| Compound | Space group | Method | DOS near E_F (about ±0.2 eV) [states/eV per atom] |
|---|---|---|---|
| STaTe3Zr | P3m1 | rVV10 | 0.684 |